Pca2_1 Hf0.5Zr0.5O2 (101) slab in vacuum (8 cation layers), polar axis c, Hf and Zr in alternate planes, at +3% biaxial strain, with 1 × (OH⁻ added on the positive face and H⁺ added on the negative face) per 39 Å² cell | LDA on r²SCAN+rVV10 geometries (remark: not checked against measurements; includes the effect of the field from its faces' net charge) | excess energy per surface area (mean of both faces, relative to the equally strained crystal and free H2O at 0 K) 1.299 J/m² | energy relative to the bulk monoclinic (P21/c) phase without strain and free H2O at 0 K 536.0 meV per cation | energy change from the bare film (per pair of charges put on the faces, taking up H2O, negative if favorable) -2.389 eV
amorphous In-Zn oxide (In:Zn = 1:1), O atom (bonded to 2 In and 1 Zn; to 2 In and 2 Zn without the defect; 3.33 Å from the defect) at an O vacancy (charge +2; the missing O was bonded to 1 In and 3 Zn; nearest metals Zn at 2.3 Å, Zn at 2.3 Å, Zn at 2.5 Å, In at 2.5 Å and Zn at 3.0 Å) | LAK on r²SCAN geometries (remark: such values missed their lab check; a learned potential made the glass) | quadrupole coupling C_Q of ¹⁷O 2.97 MHz
polar o-HfO2 (110) (bulk Pmn2_1, free-standing slab, 5 cation layers), hkl in the 3.4 × 5.1 × 3.8 Å cell setting, NH-for-O substitution at 2 per 47 Å² on each face | one-shot HSE06 on r²SCAN+rVV10 orbitals and geometries (remark: not checked against measurements; sensitive to the arrangement of H) | change in ionisation energy from the bare film (from the bulk band edge, mean of both faces) -0.96 eV
2H-AlN, germanium substituting for nitrogen, defect charge of -1 | DFT (r2SCAN) | Bader charge of Al (mean over 4 atoms 2.2 Å from the defect's centre) 2.33 e | Bader charge of Al (one atom 2.9 Å from the defect's centre) 2.42 e | Bader charge of N (mean over 10 atoms 3.2 Å from the defect's centre) -2.42 e
Y-doped wurtzite AlN with Y on 8.33% of cation sites, film orientation (0001), -2% biaxial strain, Al44Y4N48 simulation cell, one quasi-random structure | DFT-LDA (remark: the same calculation in r2SCAN+rVV10 missed its lab check) | electromechanical coupling kt² 6.0 %
gas-phase dissociative electron attachment e⁻ + Si(nBu)Cl2 → SiCl2 + nBu⁻ | PBE0-D3(BJ)//ωB97X-D3(BJ) (remark: not checked against measurements) | thermochemical threshold energy at 0 K 2.21 eV
amorphous mixed oxide of indium, gallium and zinc in the atomic proportions 5:1:6, O atom (neighbours Zn at 1.94 Å (which has 4 O), Zn at 2.10 Å (5 O), In at 2.13 Å (4 O), In at 2.18 Å (5 O); 2.85 Å from the defect) at interstitial H (charge -1; as H on metal; nearest metals In at 1.9 Å, Zn at 1.9 Å, Zn at 3.0 Å, In at 3.1 Å and In at 3.3 Å) | HSE06 on r²SCAN geometries (remark: such values missed their lab check; a learned potential made the glass; usually not the lowest form at this charge) | quadrupole coupling C_Q of ¹⁷O 2.57 MHz | field-gradient asymmetry η 0.21
clean Mo(110), Co atom (bonded to 7 C, and to 3 Mo of the surface) of intact adsorbed CoCp(CO)2, adsorption density 0.89 nm⁻² | r²SCAN on r²SCAN+rVV10 geometries | Bader charge of Co (ground state) 0.44 e | Bader charge of Co (with the core hole, counting its charge) 0.34 e | adsorbate's gain of Bader electrons with the core hole (which overstates the charge transfer) 0.99
Σ13 (31-40) twin boundary in WC-type MoP | r²SCAN + Landauer transport (remark: this method missed its lab check on pure metals' clean boundaries; may not be converged) | specific resistance 3.65 fΩ m² | mean electron reflection probability 68.6 % | Landauer conductance per area 0.1882 ×10¹⁵ S/m²
3C-SiC in F-43m, Ni on Si's site, net spin 0 μB at charge +2 and 1 μB at charge +1 | HSE06 + one-dimensional multiphonon theory (remark: such values missed their lab check badly, and real capture can be far faster) | direct multiphonon capture cross-section at 300 K (hole capture at charge +1) 9.6e-18 cm² | direct multiphonon capture cross-section at 150 K (hole capture at charge +1) 2.3e-18 cm² | direct multiphonon capture cross-section at 450 K (hole capture at charge +1) 1.7e-17 cm² | direct multiphonon capture coefficient at 300 K (hole capture at charge +1) 8.5e-11 cm³/s | activation energy of the capture cross-section near 300 K (hole capture at charge +1) 0.04 eV
a-InGaZnO4 obtained at a quenching rate of 270 K ps⁻¹, O atom (bonded to 2 In and 2 Zn at 1.92 to 2.30 Å), no defects, quench #3 | HSE06 on r²SCAN geometries (remark: such values missed their lab check; a learned potential made the glass) | quadrupole coupling C_Q of ¹⁷O 0.92 MHz
the gas-phase dissociative ionization e⁻ + ZrCpBr3 → ZrCpBr2 + Br⁺ + 2 e⁻ | ωB97M-V//ωB97X-D3(BJ) (remark: not checked against measurements) | thermochemical threshold energy at 0 K 15.63 eV
an O vacancy near the interface of amorphous Al2O3 on amorphous InGaZn4O7, 6.7 Å into the amorphous InGaZn4O7 from interface 2, total charge 0, reaction: the O vacancy + H2 → 2 H on its cations | RPBE (remark: one path at one site in one model; the products have a lower arrangement; not checked against measurements) | reverse barrier 0.69 eV | reaction energy (final less initial state) 0.06 eV
H-covered Si(001)-2×1, reaction Ge (second layer) + Si (top layer) → Ge (top layer) + Si (second layer) (direct exchange between the top two layers; the two bonded atoms swap places directly, with no adatom or vacancy to help), cell cross-section 2.36 nm² parallel to the surface | r²SCAN+rVV10 (remark: not checked against measurements; a bare dimer is flat rather than buckled in some state; a higher saddle may lie on the way) | activation barrier 3.59 eV | reverse barrier 3.49 eV
t-ZrO2:Dy (P42/nmc) with 18.8% Dy on the cation sublattice and 4.69% charge-compensating V_O on the O sublattice, cell and ions relaxed to zero stress, single Zr26Dy6O61 SQS cell | hybrid DFT (HSE06) (remark: not checked against measurements; the tetragonal cell is distorted, and is tetragonal only on average; nearer to cubic than to tetragonal) | mean optical permittivity 4.53
N_O defect in a-Ga-Zn-O (Ga/Zn = 2/1), at the oxygen site bound to gallium at 1.82 and 1.84 Å and to zinc at 1.95 Å before defect formation | HSE06 (relaxed in HSE06) (remark: a learned potential made the glass; not checked against measurements, and a related check on crystals missed; one site in one model) | reaction energy of filling the O vacancy (negative if favourable) (from ½N2, charge 0 when empty and -1 when filled, Fermi level at the conduction band minimum) -0.22 eV | reaction energy of filling the O vacancy (negative if favourable) (from ½N2, charge +2 when empty and -1 when filled, Fermi level at the conduction band minimum) -1.42 eV
CW2 in P-31m, hydrogen at an interstitial site, another low-energy site, H with 6 W and 2 C neighbors, 2.10 Å from the nearest ideal W lattice position | DFT (r2SCAN) (remark: not checked against measurements) | relative energy (above r2SCAN's most stable site, which has H next to 6 W and 2 C; without zero-point energy) 0.07 eV
a-Ga-Zn-O (cation ratio Ga:Zn = 1:2), Ga atom (with a share of the trapped electrons; neighbours O at 1.82, 1.96 and 1.97 Å; nearest metal Ga at 2.42 Å; 1.64 Å from the defect) at an O vacancy (charge 0; the missing O was bonded to 2 Ga and 2 Zn; nearest metals Ga at 1.6 Å, Ga at 1.7 Å, Zn at 2.6 Å, Zn at 2.8 Å and Zn at 3.3 Å) | r²SCAN ΔSCF (remark: not checked against measurements; a learned potential made the glass; includes a lasting rearrangement of the glass) | core-level Ga 2p binding-energy shift (relative to its element's mean in the defect-free film) -0.17 eV
gaseous SnMe3(dmae)⁺, doublet, cation of: (2-dimethylaminoethoxo)trimethyltin | ωB97X-D3(BJ) | Hirshfeld charge on the Sn atom 0.61 e | Hirshfeld charge on each methyl ligand -0.07 e | Hirshfeld charge on the 2-dimethylaminoethoxo ligand 0.58 e | Hirshfeld spin population on the Sn atom 0.00 | Hirshfeld spin population on each methyl ligand 0 | Hirshfeld spin population on the 2-dimethylaminoethoxo ligand 1
surface reaction AlH3Cl_ads → AlH3_ads + Cl_ads on RhAl(110), Al/Rh termination | rev-vdW-DF2 | Al-Cl distance in the transition state (breaking bond) 4.34 Å | magnitude of the transition state's imaginary frequency (rigid slab) 85 cm-1 | net Bader charge on the adsorbate in the transition state 0.18 e | zero-point correction to the forward barrier -0.04 eV
amorphous mixed oxide of indium, gallium and zinc in the atomic proportions 2:3:1, metal with a share of the trapped electrons at an O vacancy holding one H (charge -1; with two electrons trapped on metals) | r²SCAN ΔSCF (remark: not checked against measurements; a learned potential made the glass; most sites may ionize in a larger cell; most sites are probably less stable than at charge +1) | scatter (1σ) of the core-level Ga 2p binding-energy shift (over 5 sites where that is Ga) 0.22 eV
Si(100) (2×1) reconstructed surface with every dimer atom capped by one H, reaction Si-H* + TiBr4 → Si-Br* + TiHBr3, 1.18 nm² supercell, gas pressure 10 Pa | transition-state theory on r²SCAN+rVV10 (remark: this method missed its lab check on sticking probabilities) | Arrhenius activation energy of the reaction from the adsorbed state (250 °C) 1.02 eV | log10 of the prefactor of the reaction from the adsorbed state in s⁻¹ (250 °C) 12.1 | log10 of the rate constant of the reaction from the adsorbed state in s⁻¹ (250 °C) 2.2 | log10 of the reverse rate constant in s⁻¹ (250 °C) 11.1 | log10 of the reaction probability per collision (250 °C) -11.8
thermal ALD of CoSi2 on Si-terminated CoSi2(111) from Co(tmeda)Cl2, then SiH4, doses: 10 Pa for 2 s then 100 Pa for 10 s, with 5 s purges, tmeda: tetramethylethylenediamine | a mean-field microkinetic model on r²SCAN+rVV10//rev-vdW-DF2 (worse than guessing on published processes) (remark: this model missed its lab check; growth from the precursor alone may be false; the precursor already loosens a ligand as it lands; the model has no sink for the precursor's carbon, so any that stays limits growth; some by-products' volatility is assumed; saturation is unsure, as dense layers rebuild the surface; self-limited growth) | net Co growth per cycle (200 °C) 1.9 atoms/nm² | net Si growth per cycle (200 °C) 3.8 atoms/nm² | net Co growth per cycle (300 °C) 4.3 atoms/nm² | net Si growth per cycle (300 °C) 8.6 atoms/nm²
gas-phase ligand exchange SiCl4 + SiH2Cl2 → SiHCl3 + SiHCl3 | PW6B95-D3(BJ)//ωB97X-D3(BJ) (remark: not checked against measurements) | reaction enthalpy at 298 K -7.2 kJ/mol
short-circuited metal-insulator-metal stack of Ru(0001), monoclinic P21/c ZrO2(001) and Ru(0001), 8 cation planes thick, clamped to the polar phase's lattice, twofold axis a along the polar phase's long axis, hcp Ru strained to fit the film, abrupt single-domain model, at the narrower of its two interfaces | r²SCAN+rVV10 (remark: not checked against measurements; the electrode is strained by up to 5.5%) | areal density of contacts from the film's O to the electrode's Ru 11.3 per nm² | shortest length of contacts from the film's O to the electrode's Ru 2.11 Å | mean length of contacts from the film's O to the electrode's Ru 2.18 Å | areal density of contacts from the film's Zr to the electrode's Ru 27.5 per nm² | shortest length of contacts from the film's Zr to the electrode's Ru 2.89 Å | mean length of contacts from the film's Zr to the electrode's Ru 3.34 Å
Heusler Au2ZrIn in Fm-3m | PBEsol + Boltzmann transport with electron-phonon scattering (remark: the same calculation in r2SCAN missed its lab check on Hall coefficients for a constant mean free path) | ordinary weak-field Hall coefficient at 295 K (negative if electron-like) -4.56 ×10⁻¹⁰ m³/C | phonon-limited Hall mobility at 295 K 19 cm²/(V s)
amorphous SiO2 with 4.1 OH per nm², reaction O-[C4H12NSi]* + AlMe2(OiPr) → O-AlMe(OiPr)* + [C4H12NSi]Me (AlMe2(OiPr) = isopropoxodimethylaluminium) at a full inhibitor layer of bis(dimethylamino)dimethylsilane (bound by SiMe2(NMe2)2 + H* → SiC4H12N* + C2H7N; 2.1 per nm²), less one molecule per cell,, 1.45 nm² cell | rev-vdW-DF2//r²SCAN+rVV10 (remark: not checked against measurements; one patch of a glass that a learned potential made; the reference layer relaxed to a lower form; the slab has a lower form) | transition-state energy (relative to the separated reactants) 0.87 eV | activation barrier (from the adsorbed state) 2.27 eV | reaction energy (from the separated reactants to the adsorbed products) -1.17 eV | reaction energy (from the separated reactants to the separated products) -0.68 eV
SiF2I2* ⟶ SiF2I* + I* at the Si-terminated (011) facet of RhSi (MnP structure type, lattice constants b < a < c) | harmonic transition-state theory on r²SCAN+rVV10//rev-vdW-DF2 (remark: the same calculation in rev-vdW-DF2 missed its lab check on barriers) | log10 of the forward rate constant in s⁻¹ (200 °C) 10.0 | log10 of the forward rate constant in s⁻¹ (300 °C) 10.6 | log10 of the forward rate constant in s⁻¹ (400 °C) 10.9 | log10 of the backward rate constant in s⁻¹ (300 °C, per site at unit coverages) -3.7 | log10 of the reaction probability per collision from the gas (300 °C) -0.5
the gas-phase dissociative electron attachment e⁻ + SbHCl2 → SbHCl⁻ + Cl | CCSD(T)//ωB97X-D3(BJ) (remark: not checked against measurements) | thermochemical threshold energy at 0 K 1.62 eV
SiV3 in Pm-3n, antisite disorder, long-range order parameter S = 0.75, with 1 fully ordered and 0 fully disordered | DFT (PBEsol) | typical distance from Si to the nearest Si 2.69 Å | typical distance from Si to the nearest V 2.55 Å | typical distance from V to the nearest V 2.32 Å
clean Ru(0001), full inhibitor layer of trimethoxy(propyl)silane (bound by Si(nPr)(OMe)3 → SiC6H15O3* + ½ H2), 1.57 nm² surface unit cell, packing density 1.9 molecules/nm² | r²SCAN+rVV10 | work function 2.79 eV
a regular Si-O bond near the interface of nitrided SiO2 on Si(001), 0.9 Å into the amorphous SiO2 from interface 1, total charge 0, reaction: among the atoms of Si-O + H2, a step that breaks H-H and forms Si-H and O-H | DFT (r2SCAN) (remark: one path at one site in one model; not checked against measurements) | energy of the initial state relative to the neutral site alone and H2 in the gas -0.01 eV | energy of the final state relative to the neutral site alone and H2 in the gas 2.33 eV